Calculated properties

tetragonal Ga4Fe4N in I4/mmm, tetragonal by DFT-PBEsol → spin polarisation near the Fermi level -33.88 %, largest spin moment on one atom 1.417 μB
hexagonal Ti6BP2 in P-62m, hexagonal by HISS → density of states within about 0.4 eV of the Fermi level 0.272 states/eV per atom
hexagonal Sc2RhGa3(10-10) surface in P6_3/mmc, hexagonal, 13.6 Å thick film by DFT-r2SCAN → surface energy 1.33 J/m2
tetragonal Zn2SiO4 in I-42d, tetragonal, C_Si center, on 1 of 8 sublattice sites by DFT-PBEsol → substitution energy 5.48 eV
rhombohedral CsPrS2(11-20) surface in R-3m, rhombohedral, 4.2 Å thick film by DFT-r2SCAN → net moment 0.50 μB/atom
rhombohedral Ca2Rh3As in R-3m, rhombohedral, neutral V_Ca center, relative to the pure elements, supercell of 24 atoms by SevenNet-0 (machine-learned potential) → defect formation energy 2.38 eV
FeW3 in Fm-3m, Cu substituting for W (next to 8 W), 1 in 24 by DFT-PBEsol → density of states within about 0.4 eV of the Fermi level 0.739 states/eV per atom, spin polarisation near the Fermi level 27.32 %, net spin moment of the cell 14.47 μB, largest spin moment on one atom 1.850 μB
Ge4Bi3InTe10 in Pm, neutral Te vacancy (site 5 of 10), 36-atom cell by r2SCAN+rVV10 → density of states within about 0.4 eV of the Fermi level 0.227 states/eV per atom
SrGa4O7 in C2/c, Hg substituting for Ga (site 1 of 2), 1 in 8 by DFT-r2SCAN → net spin moment of the cell 1 μB, largest spin moment on one atom 0.212 μB
rhombohedral Sc2SbS in R3m, rhombohedral, neutral V_Sc center (site 2 of 2), supercell of 28 atoms by DFT-r2SCAN → mean outward shift of the defect site's first shell of neighbours 0.091 Å, largest shift of a host atom 0.093 Å
tetragonal MnAu4Ag in P4/mmm, tetragonal by rMS-RPBEl (remark: not the ground state) → density of states within about 0.4 eV of the Fermi level 0.322 states/eV per atom, spin polarisation near the Fermi level -14.16 %, largest spin moment on one atom 4.154 μB
hexagonal Sc2SbSe in P-6m2, hexagonal, As_Sb center, on 1 of 12 sublattice sites by r2SCAN+D3(BJ)-ATM → density of states within about 0.4 eV of the Fermi level 0.464 states/eV per atom
ZrTiSe4 in P2/m, Rh substituting for Ti, 12.5% Rh by rVV10 → density of states within about 0.4 eV of the Fermi level 0.238 states/eV per atom
hexagonal MoPt3Pd3 in P6_3/m, hexagonal by DFT-PBEsol → elastic constant C33 438.7 GPa, elastic constant C44 66.98 GPa, Poisson's ratio (Hill average) 0.348, longitudinal speed of sound in a polycrystal 4.817 km/s, transverse speed of sound in a polycrystal 2.325 km/s, elastic Debye temperature 317.2 K
tetragonal K2CdSnS4 in I-4, tetragonal by PET-OMAD-S (machine-learned potential) → volume 28.3 Å³/atom
cubic Ti6Pt7Al16 in Fm-3m, cubic, Ni_Pt center (site 1 of 2), on 1 of 7 sublattice sites by DFT-r2SCAN → substitution energy 1.24 eV
orthorhombic InS in Pnnm, orthorhombic, Te_In center, with 25% tellurium by DFT-r2SCAN → mean distance from the doped site to its 4 nearest neighbours 2.732 Å, change in volume per atom -6.127 %
trigonal ordered InP0.5As0.25Sb0.25(11-20) surface in P3m1, trigonal, 8.6 Å thick film by HISS → electron affinity 3.64 eV
cubic YCu6O8 in Fm-3m, cubic by OFR2 → density of states within about 0.4 eV of the Fermi level 0.439 states/eV per atom
alpha-SnS in Pnma, orthorhombic, As_Sn center, on 1 of 16 sublattice sites by DFT-r2SCAN → lattice constant a 11.47 Å, lattice constant b 3.908 Å, lattice constant c 4.509 Å, mean distance from the doped site to its 3 nearest neighbours 2.465 Å, change in volume per atom -1.478 %
monoclinic NbAsSe5 in P2_1/m, monoclinic, isolated sheet, 1-layer by rVV10 → density of states within about 0.2 eV of the Fermi level 0.427 states/eV per atom
monoclinic Rb4AuI2Cl in P2/m, monoclinic, S_Cl center, on 1 of 4 sublattice sites by DFT-r2SCAN → substitution energy 3.28 eV
orthorhombic Cr3C2 in Cmcm, orthorhombic, Co_Cr center (site 1 of 2), on 1 of 18 sublattice sites by OFR2 (remark: doubtful: it includes the strain energy of another functional's geometry) → substitution energy 0.57 eV
tetragonal Nb2IrSi2(100) surface in P4/mbm, tetragonal, 6.1 Å thick film by DFT-HSE06 (remark: doubtful: it includes the strain energy of another functional's geometry) → surface energy 2.52 J/m2
MgVO3 in Cmcm, Ge substituting for Mg, 1 in 8 by DFT-PBEsol → substitution energy 4.18 eV
Sc2Mn3Al in R-3m by DFT-PBEsol → density of states within about 0.4 eV of the Fermi level 0.984 states/eV per atom
orthorhombic TaWAs2 in Amm2, orthorhombic by DFT-PBEsol → volume 16.1 Å³/atom
trigonal Ba3YNb2O9 in P-3m1, trigonal, neutral V_Ba center (site 1 of 2), relative to the pure elements, supercell of 30 atoms by DFT-HSE06 (remark: doubtful: it includes the strain energy of another functional's geometry) → defect formation energy 2.47 eV
CaBiBS4 in C2/m by DFT (LDA) → calculated band gap 1.71 eV
TiRuAl2 in F-43m, neutral Al vacancy (next to 4 Al and 4 Ti), 32-atom cell, from the pure elements by DFT-r2SCAN (remark: doubtful) → defect formation energy 1.35 eV
monoclinic Cu2Co8Ni in C2/m, monoclinic by DFT-r2SCAN → mean distance from Cu to its 12 nearest neighbours 2.511 Å
triclinic BiGaO3 in P-1, triclinic, neutral V_Bi center, supercell of 30 atoms by DFT-r2SCAN → mean outward shift of the defect site's first shell of neighbours 0.147 Å, largest shift of a host atom 0.255 Å